Q: What does DFT (r2SCAN) give for an unsupported Ø 1.22 nm nanowire with [0001] axial orientation, made of Al$_3$Cu$_2$ (#164) (40 atoms per repeat, as Al24Cu16)?
A: The share of the bulk's bonds lost in the ideal cut (bonds of up to 3 Å) is 20 % and the share of undercoordinated atoms in the ideal cut is 60 %.

Q: What does DFT (r2SCAN) give for an unsupported Ø 0.87 nm nanowire with [110] axial orientation, made of Mo$_3$Si (trimolybdenum silicide) (#223) (28 atoms per repeat, as Mo21Si7)?
A: The share of the bulk's bonds lost in the ideal cut (bonds of up to 3.28 Å) is 32 % and the share of undercoordinated atoms in the ideal cut is 82 %.

Task: estimate the DFT (r2SCAN) result for an unsupported Ø 0.45 nm nanowire with [100] axial orientation, made of PdSi (palladium monosilicide) (#62) (6 atoms per repeat, as Pd3Si3).
Answer: share of the bulk's bonds lost in the ideal cut (bonds of up to 2.93 Å) 52 % and share of undercoordinated atoms in the ideal cut 100 %

Q: What does DFT (r2SCAN) give for an unsupported Ø 1.34 nm nanowire with [100] axial orientation, made of Al$_3$Ru$_2$ (#139) (32 atoms per repeat, as Al19Ru13)?
A: The share of the bulk's bonds lost in the ideal cut (bonds of up to 3.18 Å) is 19 % and the share of undercoordinated atoms in the ideal cut is 62 %.

Task: estimate the DFT (r2SCAN) result for an unsupported Ø 0.61 nm nanowire with [10-10] axial orientation, made of Al$_3$Ni$_2$ (#164) (15 atoms per repeat, as Al9Ni6).
Answer: share of the bulk's bonds lost in the ideal cut (bonds of up to 2.91 Å) 35 % and share of undercoordinated atoms in the ideal cut 93 %

Task: estimate the DFT (r2SCAN) result for an unsupported Ø 1 nm nanowire with [111] axial orientation, made of AlSc (#221) (24 atoms per repeat, as Al12Sc12).
Answer: share of the bulk's bonds lost in the ideal cut (bonds of up to 3.51 Å) 29 % and share of undercoordinated atoms in the ideal cut 75 %